Computed values

CsRb$_{2}$OsO$_{4}$ (space group #119), Ir-on-Os substitution ($\mathrm{Ir_{Os}}$), on 1 of 4 sublattice sites by r2SCAN (remark: doubtful: two programs disagree under PBEsol) → substitution energy E$_{sub}$ 0.9 eV
CsAlSe2 (space group C2/c), (001) surface, 22.2 Å film by r2SCAN → electron affinity (EA) 2.3 eV
SrZn$_{5}$ (space group #191), K-on-Sr substitution ($\mathrm{K_{Sr}}$), on 1 of 6 sublattice sites by r2SCAN → a-axis lattice constant 5.490 Å, unit cell dimension c 4.200 Å, average nearest-neighbor distance at the 18-coordinate dopant site 3.386 Å, change in average atomic volume 0.413 %
Ru$_{2}$AgCu$_{3}$(110) surface (space group #38), t$_{film}$ = 4.4 Å by r2SCAN → mean nearest-neighbour (NN) spacing 2.391 Å, z$_{max}$ − z$_{min}$ of the slab's atomic positions 3.059 Å, smallest interatomic separation 2.201 Å